* GaN (P63mc), substitutional Y solute on the Ga site at the (0001) deformation fault (I2), in the q = 0 charge state: r2SCAN meta-GGA (remark: not checked against measurements) E_seg at the site nearest the fault plane, negative for binding 0.161 eV, segregation energy at the lowest-energy site near the fault (negative = bound) 0.012 eV, change in fault energy per 1% of sites, estimated for a dilute random solid solution 7.0 mJ/m²